Calculated properties

Within r²SCAN, interstitial H near the interface of Al2O3 on As-terminated In0.5Ga0.5As(001) (1.6 Å into the In0.5Ga0.5As from interface 2, the lower As-terminated (001) face of In0.5Ga0.5As against Al2O3, bonded to 1 As at charge +1, bonded to 1 As at charge -1) (remark: one site in one model; one charge is only metastable; not converged with the cell's size; the same calculation in HSE06 missed its lab check) is found to have an E(+1/-1) − E_V, with E_V of In0.5Ga0.5As of 0.37 eV and an E(0/-1) − E_V, with E_V of In0.5Ga0.5As of 0.35 eV.